| Compound | Case | Method | Remark | Result |
|---|---|---|---|---|
| (2×1) Si(100) with H on every dimer atom, one each | etch step (*Si)2(*SiH)SiH + Cl2(g) → (*Si)2SiHCl + *SiHCl (Cl2 breaking the Si-Si dimer bond), 1.18 nm² supercell | HSE06-D3(BJ)//r2SCAN+rVV10 with a ωB97M-V cluster correction | not checked against measurements | E_ads before reaction (negative = bound) -0.20 eV; reaction energy relative to the separated reactants -3.60 eV |
| amorphous SiO2 with 4.1 OH per nm² | reaction O-H* + SiHCl3 → O-SiHCl2* + HCl (first ligand exchange), 1.45 nm² cell | ωB97M-V//r2SCAN+rVV10 with a CCSD(T) cluster correction | not checked against measurements; one patch of a glass that a learned potential made | E_ads before reaction (negative = bound) -0.66 eV; ΔE_rxn from the separated reactants to the separated products -0.38 eV; energy change from separated reactants to products still adsorbed on the surface -0.67 eV; E_des of the gaseous product 0.29 eV |
| β-Si3N4 (0001) surface with NH2 and NH densities of 6.0 and 6.0 nm⁻², respectively | reaction N-GaEt2* + NH3 → N-GaEt(NH2)* + C2H6 (co-reactant's ligand exchange; following N-H* + GaEt3 → N-GaEt2* + C2H6; the grafted Ga is bonded to one N and one NH2 of the surface), 1.50 nm² supercell | rev-vdW-DF2//r2SCAN+rVV10 | not checked against measurements | E_ads before reaction (negative = bound) -0.41 eV; ΔE_rxn from the separated reactants to the separated products -0.66 eV; E(separated products, best site found) − E(separated reactants) -0.78 eV; energy change from separated reactants to products still adsorbed on the surface -0.86 eV; E_des of the gaseous product 0.20 eV |
| amorphous Ta2O5 with 4.7 OH per nm² | reaction O-H* + AlEt3 → O-AlEt2* + C2H6 (first ligand exchange), 1.27 nm² cell | ωB97M-V//r2SCAN+rVV10 | not checked against measurements; one patch of a glass that a learned potential made | E_ads before reaction (negative = bound) -2.04 eV; ΔE_rxn from the separated reactants to the separated products -3.34 eV; E(separated products, best site found) − E(separated reactants) -3.59 eV; energy change from separated reactants to products still adsorbed on the surface -2.75 eV |
| clean Ge(001)-2x1 | reaction SiH3CH3(g) → SiH2CH3* + H* (dissociative adsorption) at the two atoms of one dimer (bare Ge and bare Ge), 2.56 nm² supercell | r2SCAN+rVV10 | not checked against measurements | E_ads before reaction (negative = bound) -0.50 eV; reaction energy from separated reactants to product -1.61 eV |
| clean Ga-adatom GaN(0001)-(2×2) surface | reaction N2H4(g) → NH2* + NH2* (dissociative adsorption; NH2 goes to the Ga rest atom and NH2 to the Ga adatom) at an adatom and the nearest rest atom (bare Ga and bare Ga), 1.05 nm² supercell | RPBE//r2SCAN+rVV10 | not checked against measurements | E_ads before reaction (negative = bound) -0.91 eV; reaction energy from separated reactants to product -2.99 eV |
| clean Rh(111) | reaction Hf(NMe2)4 → Hf(NMe2)3* + NMe2* (dissociative adsorption), 0.99 nm² supercell | r2SCAN+rVV10 | not checked against measurements; r2SCAN+rVV10's magnetism here may be an artefact | E_ads before reaction (negative = bound) -4.06 eV; reaction energy from separated reactants to product -3.33 eV; reaction energy relative to the separated reactants, product at the best site found -3.97 eV |
| 4H-SiC(0001), with one H on each top Si atom | reaction Si-H* + SiMe3(NMe2) → Si-SiMe3* + HNMe2 (ligand exchange on a hydrogen-ended surface), 0.98 nm² supercell | HSE06-D3(BJ)//r2SCAN+rVV10 | not checked against measurements; on the hexagonally stacked one of this polytype's two terraces | E_ads before reaction (negative = bound) -0.56 eV; ΔE_rxn from the separated reactants to the separated products 0.52 eV; energy change from separated reactants to products still adsorbed on the surface 0.17 eV; E_des of the gaseous product 0.35 eV |